Q: What does r2SCAN on HSE06 geometries give for the zinc–carbon complex (Zn$_{Al}$–C$_{O}$) in α-Al$_{2}$O$_{3}$ in No. 167 (charge +2, spin 1/2, about C1 symmetry, nucleus: O with 3 Al at 1.79 to 1.91 Å, 2.59 Å from the atom with the most spin) (remark: in a test radical the isotropic part was over 25% off the all-electron value)?
A: The isotropic ¹⁷O hyperfine coupling a is -20.8 MHz and the axial ¹⁷O hyperfine coupling b (A∥ = a + 2b) is -7.72 MHz.

Task: estimate the HSE06 result for Os on Sn's site in rutile SnO2 in P42/mnm (charge +1, spin 3/2, about D2h symmetry, nucleus: O with 3 Sn at 2.05 to 2.08 Å, 3.79 Å from the atom with the most spin, mean of 4 alike).
Answer: isotropic ¹⁷O hyperfine coupling a -2.96 MHz, axial ¹⁷O hyperfine coupling b (A∥ = a + 2b) -0.51 MHz, quadrupole coupling eQVzz/h of ¹⁷O 6.73 MHz, field-gradient asymmetry η 0.20, net spin on the atom (in its Voronoi cell) 0.012 electrons and net s spin on the atom (in its PAW sphere) 0.001 electrons

Q: What does HSE06 give for Al on La's site next to N on O's site in hexagonal La2O3 in P-3m1 (charge +2, spin 1/2, on the O site with 4 La at a mean 2.39 Å, about C1 symmetry, nucleus: O with 1 N at 1.37 Å and 5 La at 2.70 to 3.11 Å, 1.37 Å from the atom with the most spin)?
A: The isotropic ¹⁷O hyperfine coupling a is -26.0 MHz, the axial ¹⁷O hyperfine coupling b (A∥ = a + 2b) is -43.8 MHz, the quadrupole coupling eQVzz/h of ¹⁷O is -11.0 MHz, the field-gradient asymmetry η is 0.70, the net spin on the atom (in its Voronoi cell) is 0.250 electrons and the net s spin on the atom (in its PAW sphere) is 0.005 electrons.

Task: estimate the HSE06 result for manganese substituting for zirconium in monoclinic ZrO$_{2}$ in No. 14 (charge +1, spin 2, about C1 symmetry, nucleus: O with 1 Mn at 2.05 Å and 3 Zr at 2.16 to 2.48 Å, 2.05 Å from the atom with the most spin).
Answer: isotropic ¹⁷O hyperfine coupling a 0.26 MHz, axial ¹⁷O hyperfine coupling b (A∥ = a + 2b) 1.90 MHz, quadrupole coupling eQVzz/h of ¹⁷O -3.49 MHz, field-gradient asymmetry η 0.27, net spin on the atom (in its Voronoi cell) -0.009 electrons and net s spin on the atom (in its PAW sphere) -0.001 electrons

Task: estimate the r2SCAN on HSE06 geometries result for the oxygen–hydrogen complex (O$_{i}$–H$_{i}$) in bixbyite Y$_{2}$O$_{3}$ (charge 0, spin 1/2, about C1 symmetry, nucleus: O with 4 Y at 2.25 to 2.30 Å, 2.77 Å from the atom with the most spin) (remark: this charge is never the stable one; in a test radical the isotropic part was over 25% off the all-electron value).
Answer: isotropic ¹⁷O hyperfine coupling a -8.98 MHz and axial ¹⁷O hyperfine coupling b (A∥ = a + 2b) -6.90 MHz

Task: estimate the PBEsol on HSE06 geometries result for lead substituting for hafnium in monoclinic HfO$_{2}$ (charge +1, spin 1/2, about C1 symmetry, nucleus: O with 2 Hf at 2.05 to 2.16 Å and 1 Pb at 2.10 Å, 2.85 Å from the atom with the most spin).
Answer: isotropic ¹⁷O hyperfine coupling a -2.36 MHz, axial ¹⁷O hyperfine coupling b (A∥ = a + 2b) -7.32 MHz, quadrupole coupling eQVzz/h of ¹⁷O -4.04 MHz and net spin on the atom (in its Voronoi cell) 0.045 electrons

Q: What does HSE06 give for the lithium–germanium complex (Li$_{i}$–Ge$_{Si}$) in alpha-quartz SiO$_{2}$ (charge 0, spin 1/2, about C1 symmetry, nucleus: O with 1 Si at 1.61 Å, 1 Li at 1.87 Å and 1 Ge at 1.88 Å, 1.88 Å from the atom with the most spin) (remark: this charge is never the stable one)?
A: The isotropic ¹⁷O hyperfine coupling a is -25.3 MHz, the axial ¹⁷O hyperfine coupling b (A∥ = a + 2b) is -2.01 MHz, the quadrupole coupling eQVzz/h of ¹⁷O is -5.70 MHz, the field-gradient asymmetry η is 0.31, the net spin on the atom (in its Voronoi cell) is 0.012 electrons and the net s spin on the atom (in its PAW sphere) is 0.003 electrons.

Task: estimate the PBEsol on HSE06 geometries result for the tin–iron complex (Sn$_{Ga}$–Fe$_{Ga}$) in beta-Ga$_{2}$O$_{3}$ (charge +1, spin 5/2, on the Ga site with 6 O at a mean 2.00 Å and the Ga site with 6 O at a mean 2.00 Å, about C1 symmetry, nucleus: O with 2 Ga at 1.84 Å and 1 Fe at 1.93 Å, 1.93 Å from the atom with the most spin).
Answer: isotropic ¹⁷O hyperfine coupling a -17.2 MHz, axial ¹⁷O hyperfine coupling b (A∥ = a + 2b) -1.46 MHz, quadrupole coupling eQVzz/h of ¹⁷O 5.26 MHz and net spin on the atom (in its Voronoi cell) 0.164 electrons